formula & symmetry & system & method & result \\
\hline
Ag & Im-3m & - & AM05 & electronic density of states near the Fermi level (within about 0.2 eV) 0.287 states/eV per atom; mean magnitude of the group velocity on the Fermi surface 13.59 10⁵ m/s \\
TiRuC & P-62m & on the lattice of ZrRuC & BLYP & electronic density of states near the Fermi level (within about 0.2 eV) 0.704 states/eV per atom \\